Simulation summary

Task: estimate the DFT-HSE06 result for monoclinic BaBiO₃ (C2/m).
Answer: average nearest-neighbor distance around Bi (CN = 6) 2.209 Å